The reaction O-[C4H12NSi]* + HfCl4 → O-HfCl3* + [C4H12NSi]Cl at a full inhibitor layer of bis(dimethylamino)dimethylsilane (bound by SiMe2(NMe2)2 + H* → SiC4H12N* + C2H7N; 1.7 per nm²) on amorphous HfO2 with 6.7 OH per nm² (1.19 nm² cell) was studied in r2SCAN+rVV10 (remark: an unconfirmed saddle; one patch of a glass that a learned potential made), where its QTAIM charge of the reacting O atom at the transition state equals -1.36 e, its QTAIM charge of the reacting Si atom at the transition state equals 2.94 e, its QTAIM charge of the reacting Hf atom at the transition state equals 2.48 e and its QTAIM charge of the reacting Cl atom at the transition state equals -0.70 e.
The reaction O-H* + Ru(tmm)(CO)3 → O-Ru(CO)3(tmm·H)* (Ru(tmm)(CO)3 = tricarbonyl(trimethylenemethane)ruthenium) at a full inhibitor layer of pivalic acid (bound by tBuCOOH + OH* → C5H9O2* + H2O; 0.7 per nm²) on methylated amorphous SiO2 (a model of SiOCH), with 2.8 Si-CH3 and 1.4 OH per nm² (1.45 nm² cell) was studied in r2SCAN+rVV10 (remark: one patch of a glass that a learned potential made; the slab may have a lower form), where its QTAIM charge of the reacting O atom at the transition state equals -1.47 e, its QTAIM charge of the reacting H atom at the transition state equals 0.60 e, its QTAIM charge of the reacting Ru atom at the transition state equals 0.95 e and its QTAIM charge of the reacting C atom at the transition state equals -0.14 e.
The reaction O-H* + AlMe2(OiPr) → O-AlMe(OiPr)* + CH4 (AlMe2(OiPr) = isopropoxodimethylaluminium) at a full inhibitor layer of acetylacetone (enol) (bound by Hacac + OH* → C5H7O2* + H2O; 3.6 per nm²), less one molecule per cell, on a-Al₂O₃ slab with 7.2 surface OH per nm² (A = 1.11 nm² per cell) was studied in r2SCAN+rVV10 (remark: one patch of a glass that a learned potential made; the slab has a lower form), where its QTAIM charge of the reacting O atom at the transition state equals -1.55 e, its QTAIM charge of the reacting H atom at the transition state equals 0.42 e, its QTAIM charge of the reacting Al atom at the transition state equals 2.50 e and its QTAIM charge of the reacting C atom at the transition state equals -0.61 e.
Within r2SCAN+rVV10, the reaction O-H* + MoCl5 → O-MoCl4* + HCl at a full inhibitor layer of acetylacetone (enol) (bound by Hacac + OH* → C5H7O2* + H2O; 3.0 per nm²) on hydroxylated monoclinic ZrO2(-111), with 4.5 bridging OH per nm² (1.33 nm² cell) (remark: an unconfirmed saddle) is found to have a QTAIM charge of the reacting O atom at the transition state of -1.01 e, a QTAIM charge of the reacting H atom at the transition state of 0.46 e, a QTAIM charge of the reacting Mo atom at the transition state of 2.20 e and a QTAIM charge of the reacting Cl atom at the transition state of -0.46 e.
Within r2SCAN+rVV10, the reaction [C5H6O2]H* + Ru(EtCp)(dmpd) → [C5H6O2]Ru(EtCp)* + Hdmpd (Ru(EtCp)(dmpd) = (2,4-dimethylpentadienyl)(ethylcyclopentadienyl)ruthenium) at a full inhibitor layer of acetylacetone (enol) (bound by Hacac → C5H7O2* + ½ H2; 2.5 per nm²) on bare Ru(0001) (1.57 nm² cell) is found to have a QTAIM charge of the reacting O atom at the transition state of -1.17 e, a QTAIM charge of the reacting H atom at the transition state of 0.48 e, a QTAIM charge of the reacting Ru atom at the transition state of 0.79 e and a QTAIM charge of the reacting C atom at the transition state of -0.18 e.
The reaction O-H* + Mo(NtBu)2(NMe2)2 → O-Mo(NtBu)(NHtBu)(NMe2)2* (Mo(NtBu)2(NMe2)2 = bis(tert-butylimido)bis(dimethylamido)molybdenum) on a-Ta₂O₅ slab with 4.7 surface OH per nm² (A = 1.27 nm² per cell) was studied in r2SCAN+rVV10 (remark: crowded by its periodic images; one patch of a glass that a learned potential made; the slab has a lower form), where its QTAIM charge of the reacting O atom at the transition state equals -1.18 e, its QTAIM charge of the reacting H atom at the transition state equals 0.60 e, its QTAIM charge of the reacting Mo atom at the transition state equals 2.28 e and its QTAIM charge of the reacting N atom at the transition state equals -1.24 e.
The reaction O-H* + RuCpEt(CO)2 → O-RuEt(CO)2* + CpH (RuCpEt(CO)2 = dicarbonyl(cyclopentadienyl)(ethyl)ruthenium) on β-Si₃N₄(0001) with 6.0 OH/nm² and 6.0 NH/nm² (A = 1.50 nm² per cell) was studied in r2SCAN+rVV10 (remark: the slab has a lower form), where its QTAIM charge of the reacting O atom at the transition state equals -1.46 e, its QTAIM charge of the reacting H atom at the transition state equals 0.42 e and its QTAIM charge of the reacting Ru atom at the transition state equals 0.94 e.